Simulation summary

Task: estimate the rev-vdW-DF2//r2SCAN+rVV10 result for a neutral P atom on As's site in bare (001) face of GaAs with the β-type centered (4×4) reconstruction (1.28 nm² cell) (remark: r2SCAN+rVV10 missed its lab check).
Answer: segregation energy from the eighth atomic layer to the top atomic layer (negative if favourable) 0.41 eV, segregation energy from the eighth atomic layer to the second atomic layer (a fourfold site next to two anions) (negative if favourable) 0.11 eV, segregation energy from the eighth atomic layer to the second atomic layer (a threefold site next to one anion) (negative if favourable) 0.27 eV, segregation energy from the eighth atomic layer to the fourth atomic layer (negative if favourable) -0.09 eV and segregation energy from the eighth atomic layer to the sixth atomic layer (negative if favourable) 0.01 eV